Simulation summary

InF3 + SiH3 → InF2 + SiH3F (abstraction, gas phase) | ωB97M-V//ωB97X-D3(BJ) | H(products) − H(reactants) at 298 K: -206.1 kJ mol⁻¹ | ΔG_rxn (100 °C, 1 bar): -207.5 kJ mol⁻¹ | ΔG_rxn (200 °C, 1 bar): -207.8 kJ mol⁻¹ | ΔG_rxn (300 °C, 1 bar): -207.9 kJ mol⁻¹ | ΔG_rxn (400 °C, 1 bar): -208.0 kJ mol⁻¹
free-standing Hf0.5Zr0.5O2 slab (parent phase: polar orthorhombic Pca21, orientation: (111), cation layers: 5), polar along c, Hf and Zr ordered in alternate layers, after adsorption of 6 H2O on each face of the 45 Å² cell | LDA on r2SCAN+rVV10 geometries (remark: the same calculation in r2SCAN+rVV10 missed its lab check; includes the effect of the field from its faces' net charge) | E_ads per H2O on the clean slab (negative if exothermic): -1.358 eV
gas-phase reaction MoOF4 + Si(OOH)(OSiH3)3 → MoO(OOSi(OSiH3)3)F3 + HF, second reactant: a molecular model of a hydroperoxide; surface modeled: silica | transition-state theory with Eckart tunneling on ωB97M-V//ωB97X-D3(BJ) (remark: not checked against measurements; another of the model's groups binds in the highest saddle, which may lie too low) | log10 rate constant (cm3 molecule-1 s-1, 100 °C, high-P limit): -21.0 | log10 rate constant (cm3 molecule-1 s-1, 200 °C, high-P limit): -20.1 | log10 rate constant (cm3 molecule-1 s-1, 300 °C, high-P limit): -19.6 | log10 rate constant (cm3 molecule-1 s-1, 400 °C, high-P limit): -19.1
two-atom system of uncharged Sb and Hg in free space, lowest state found, E_int/Vnn, with Vnn the nuclear repulsion energy | scalar-relativistic r2SCAN (remark: not checked against measurements) | screening function at an interatomic distance of 1.5 Å: 0.00102 | screening function at an interatomic distance of 1.6 Å: 0.000712 | screening function at an interatomic distance of 1.8 Å: 0.000339 | screening function at an interatomic distance of 2 Å: 0.000155 | screening function at an interatomic distance of 2.2 Å: 6.85e-05 | screening function at an interatomic distance of 2.4 Å: 2.82e-05
amorphous InZnO_x (In/Zn = 2/1), In atom (bonded to 6 O; 2.73 Å from the defect) at interstitial H (charge +1; as a hydroxyl; nearest metals Zn at 2.4 Å, Zn at 2.5 Å, In at 2.6 Å, In at 2.7 Å and In at 2.9 Å) | r²SCAN (remark: such values missed their lab check, which had only other elements; a learned potential made the glass) | C_Q (e²qQ/h) of ¹¹⁵In: -137 MHz | electric field gradient asymmetry parameter: 0.36
amorphous InGaZnO4 (cooled at 3 K/ps), O atom (bonded to 2 Ga and 1 Zn; 3.79 Å from the defect) at an O vacancy holding one H (charge -1; as H on metal; the missing O was bonded to 3 In; nearest metals In at 1.9 Å, In at 1.9 Å, In at 2.0 Å, Zn at 2.9 Å and Ga at 3.5 Å) | r²SCAN (remark: not checked against measurements; a learned potential made the glass; metals trap two of the electrons, and in HSE06 such forms are almost never as stable as charge +1; includes a lasting rearrangement of the glass; without the cell's charged background, about 0.2 eV higher per unit of positive charge; with the core hole its sign may differ) | O 1s binding energy shift without final-state effects, relative to the O average in the defect-free film: 0.06 eV | initial-state chemical shift of the O 1s XPS binding energy from the same atom's defect-free value: -0.25 eV
monoclinic HfO2 (space group P21/c), P on O's site, in its lowest form at each charge | HSE (remark: not checked against measurements) | CTL (+1/-1) referenced to the valence band edge, cell volume changed hydrostatically by -1.5%: 3.478 eV | CTL (+1/-1) referenced to the valence band edge, cell volume changed hydrostatically by +1.5%: 3.516 eV | defect level E(+1/-1) − Ev, (001) biaxial strain of -2%: 3.635 eV | defect level E(+1/-1) − Ev, (001) biaxial strain of +2%: 3.405 eV | thermodynamic transition level ε(+1/-1) relative to the valence band maximum, uniaxial stress along [100] giving -1% strain: 3.495 eV | thermodynamic transition level ε(+1/-1) relative to the valence band maximum, uniaxial stress along [100] giving +1% strain: 3.491 eV
amorphous GaZnO_x (Ga/Zn = 1/1), O atom (bonded to 1 Ga and 3 Zn at 1.83 to 2.20 Å), undefected host, quenched structure no. 2 | r²SCAN (remark: such values missed their lab check; a learned potential made the glass) | ¹⁷O C_Q: -1.40 MHz | electric field gradient asymmetry parameter: 0.79
a-Ga2O3, O atom (bonded to 3 Ga; 2.76 Å from the defect) at interstitial H (charge +1; as a hydroxyl; nearest metals Ga at 2.4 Å, Ga at 2.5 Å, Ga at 2.8 Å, Ga at 3.3 Å and Ga at 3.3 Å) | HSE06 on r2SCAN geometries (remark: such values missed their lab check; a learned potential made the glass; includes a lasting rearrangement of the glass) | ¹⁷O C_Q: 5.25 MHz
tetragonal (P42/nmc) ZrO2 doped with La on 6.25% of the cation sites, with compensating vacancies on 1.56% and uncompensated vacancies on 1.56% of the O sites, σ = 0, single SQS configuration, Zr30La2O62 | GGA-PBEsol (remark: the same calculation in r2SCAN+rVV10 missed its lab check) | mean static relative permittivity at constant strain: 52.8 | smallest principal value of εr^S (static): 22.7 | middle eigenvalue of the static dielectric tensor at fixed strain: 58.5 | largest principal static relative permittivity ε^S: 77.2
gas-phase reaction SiMe3(NMe2) + NH3 → SiMe2(NH2)(NMe2) + CH4 | ωB97M-V//PBE0-D3(BJ) (remark: not checked against measurements; the barrier from the reactants' complex may be much higher) | one-step enthalpic barrier at 298 K, measured from the isolated reactants: 207.8 kJ mol⁻¹ | Δ‡G (one step, 298 K, 1 bar, from separated reactants): 256 kJ mol⁻¹ | Δ‡G (one step, 500 K, 1 bar, from separated reactants): 289 kJ mol⁻¹ | Δ‡G (one step, 700 K, 1 bar, from separated reactants): 321 kJ mol⁻¹
cobalt at the Σ13 (320) symmetric tilt boundary about the [001] axis in fcc copper, substituted for Cu, areal solute concentration 4.34 atoms/nm² | LDA + Landauer transport (remark: the same calculation in r2SCAN missed its lab check on pure metals' clean boundaries; the solute hardly binds there; the solute's site lies off the boundary plane; the functionals differ widely on the added resistance; what a magnetic solute adds depends strongly on the functional; may not be converged) | RA_↑: 0.308 fΩ m² | specific resistance of the spin-down channel: 1.64 fΩ m²
a-SiO2 slab with 4.1 surface OH per nm², reaction O-[C5H15N2Si]* + MoO2Cl2 → O-MoOCl2(O[C5H15N2Si])* at a full inhibitor layer of tris(dimethylamino)(methyl)silane (bound by SiMe(NMe2)3 + H* → SiC5H15N2* + C2H7N; 1.4 per nm²), less one molecule per cell,, 1.45 nm² of surface per supercell | r2SCAN+rVV10 (remark: one patch of a glass that a learned potential made; the slab has a lower form) | reacting Si-O distance at the transition state (shorter of two): 1.88 Å | longer of the two reacting Si-O distances at the TS: 1.96 Å | dTS(Mo–O), reacting atoms: 2.27 Å
cleavage of the TaF2–O bond in gas-phase TaOF2 | ωB97M-V//ωB97X-D3(BJ) (remark: not checked against measurements; a ground state's spin is unsure) | BDE at 0 K: 7.94 eV
gaseous MoCp(CO)2(NO), 10 Pa in 100 Pa of N2 | unimolecular rate theory on ωB97M(2)//PBE0-D3(BJ) (remark: the same calculation in ωB97M-V missed its lab check on main-group rates; a ground state's spin is unsure) | log10 of the upper limit to the total single-step unimolecular decomposition rate in s⁻¹ at 100 °C: -11.4 | log10 of the upper limit to the total single-step unimolecular decomposition rate in s⁻¹ at 200 °C: -5.1 | log10 of the upper limit to the total single-step unimolecular decomposition rate in s⁻¹ at 300 °C: -1.0 | log10 of the upper limit to the total single-step unimolecular decomposition rate in s⁻¹ at 400 °C: 1.8 | lower-limit temperature for total one-step unimolecular decomposition at 0.01 s⁻¹: 270 °C
the reaction Ti(CH3CH(CH2)CH3)CpCl2* → Ti(CH3C(CH2)CH3)CpCl2* + H* on Al-terminated γ-TiAl(110) | r2SCAN+rVV10//rev-vdW-DF2 (remark: this method puts whole depositions too far uphill; the slab's lower magnetic state isn't used) | ΔrE for separately adsorbed species: 0.18 eV